bare Si(111), with adatoms and rest atoms (2×2), surface Si atom (bonded to 4 Si, and to O of the adsorbate; level with the adsorbate-free surface's top heavy atom) beside intact adsorbed EtOH, coverage 0.65 per nm² | r2SCAN on r2SCAN+rVV10 geometries (remark: the real surface's full reconstruction is left out) | net Bader charge of the silicon atom in the ground state 0.29 e | Bader charge of Si with the core hole (hole charge included) -0.45 e
TaN (space group P-62m), Si migration by the interstitial mechanism | DFT-r2SCAN | silicon Bader net charge in the minimum-energy state 0.03 e | μ(Si) in the lowest-energy state 0 μB | ΔV$_{rel}$ (ground state) 17.8 Å³ | shortest Si-N distance in the lowest-energy state 1.97 Å | shortest Si-Ta distance in the lowest-energy state 2.27 Å
4H-SiC (space group P6$_3$mc, #186), ($\mathrm{Ti_{Si}}$–$\mathrm{V_{C}}$) defect complex, 4H polytype, charge -2, on the C site with 4 Si at 1.88 to 1.90 Å and the Si site with 4 C at 1.88 to 1.89 Å, atom: Si with 3 C at 1.92 to 1.96 Å and 1 Ti at 2.64 Å, 1.8 Å from the defect | DFT-r2SCAN | net Bader charge on Si in the ground state 1.65 e | shift in the QTAIM atomic charge of Si from its value in the defect-free crystal -1.09 e
hydroxylated h-La$_2$O$_3$(0001) with 10.0 OH nm⁻², Si atom (in H2ISi; bonded to 2 H and I, and to O of the surface) of reacted SiH2I2 (split into H2ISi (on O) and I (on La)), areal coverage of 0.83 per square nanometer | r2SCAN on r2SCAN+rVV10 geometries (remark: one of several forms of this termination; the surface is metastable, as it has a lower form; other products may be lower) | net Bader charge of the silicon atom in the ground state 2.68 e
bare Si0.5Ge0.5(100), with buckled dimers (p(2×2)), surface Si atom (bonded to Si and 2 Ge, and to Cl of the adsorbate; 0.7 Å below the adsorbate-free surface's top heavy atom) beside intact adsorbed SiMe3Cl, coverage 0.82 per nm² | r2SCAN on r2SCAN+rVV10 geometries (remark: one random arrangement of the alloy; at best metastable, as a reacted form is lower) | net Bader charge of the silicon atom in the ground state 0.20 e | Bader charge of Si with the core hole (hole charge included) -0.47 e
bare Cu(100) surface, Si atom (bonded to N and 3 C) of intact adsorbed SiMe3(NMe2), areal coverage of 0.99 per square nanometer | r2SCAN on r2SCAN+rVV10 geometries | net Bader charge of the silicon atom in the ground state 2.86 e
(0001) surface of ruthenium with every fcc hollow occupied by one hydrogen atom, Si atom (bonded to 2 H and 2 N, and to 3 Ru of the surface) of intact adsorbed SiH2(NEt2)2, areal coverage of 0.63 per square nanometer | r2SCAN on r2SCAN+rVV10 geometries (remark: at best metastable, as a reacted form is lower) | net Bader charge of the silicon atom in the ground state 2.50 e | Bader charge of Si with the core hole (hole charge included) 1.69 e | number of electrons gained by the adsorbate on core-hole formation from Bader analysis, which overestimates the charge transfer 1.01
β-Si$_3$N$_4$(0001) slab terminated by 6.0 NH$_2$ and 6.0 NH per square nanometer of surface, Si atom (in Cl4Si2; bonded to Cl and Si, and to N of the surface) of the adsorbed product of the step N-Si(SiCl3)Cl2* + H → N-Si(SiCl3)Cl* + HCl (earlier: Si2Cl6 binds at N-H and loses Cl as HCl; SiCl3 = trichlorosilyl), areal coverage of 0.67 per square nanometer | r2SCAN on r2SCAN+rVV10 geometries (remark: the product may have lower forms) | net Bader charge of the silicon atom in the ground state 1.71 e | ground-state local spin moment of Si 0.23 μB
rutile GeO2 (space group P42/mnm), Si on Ge's site next to Si on Ge's site, charge 0, atom: Si with 6 O at 1.79 to 1.88 Å, part of the defect | DFT-r2SCAN | net Bader charge on Si in the ground state 3.25 e
fluorinated wurtzite ZnO(10-10), with 11.9 F per nm², Si atom (in ClH2Si; bonded to 2 H and Cl, and to F of the surface) of reacted SiH2Cl2 (split into ClFH2Si (with F from the slab, with no bond to the surface) and Cl (on Zn)), coverage 0.75 per nm² | r2SCAN on r2SCAN+rVV10 geometries (remark: the surface is metastable, as it has a lower form; other products may be lower) | net Bader charge of the silicon atom in the ground state 2.86 e | Bader charge of Si with the core hole (hole charge included) 2.27 e | number of electrons gained by the adsorbate on core-hole formation from Bader analysis, which overestimates the charge transfer 0.22
clean monoclinic ZrO$_2$(-111) surface, Si atom (in C2H6ClSi; bonded to 2 C and Cl, and to O of the surface) of reacted SiMe2Cl2 (split into C2H6ClSi (on O and Zr) and Cl (on Zr)), areal coverage of 0.75 per square nanometer | r2SCAN on r2SCAN+rVV10 geometries (remark: other products may be lower) | net Bader charge of the silicon atom in the ground state 2.90 e | Bader charge of Si with the core hole (hole charge included) 2.24 e | number of electrons gained by the adsorbate on core-hole formation from Bader analysis, which overestimates the charge transfer 0.29
sinoite (Si$_2$N$_2$O), $\mathrm{Cu_{Si}}$ center, charge -3, atom: Si with 1 O at 1.55 Å and 3 N at 1.77 to 1.78 Å, 3.1 Å from the defect | DFT-r2SCAN | net Bader charge on Si in the ground state 3.11 e | shift in the QTAIM atomic charge of Si from its value in the defect-free crystal -0.04 e